First-principles data

ordered Mg0.25Cd0.5Zn0.25Te in #8 was studied in HSEsol (remark: doubtful: it includes the strain energy of another functional's geometry), where its enthalpy of mixing ΔH_mix from the Cm end members Cd3ZnTe4 and Mg3ZnTe4 equals 0.376 meV atom⁻¹.